DFT results

At the MACE-MPA-0 (machine-learned potential) level, Pb₆CdSTe₆ [R3m] shows a heat of formation of -0.4 eV atom⁻¹.
According to MACE-MPA-0 (machine-learned potential), Sc₂GeSb [R3̄m] has a heat of formation of -0.7 eV atom⁻¹.